DFT results

[DD-r²SCANH] AgInGeS4 (I-4): calculated largest spacing between adjacent energy levels near the Fermi level = 3.177 eV, calculated occupied-unoccupied gap = 3.177 eV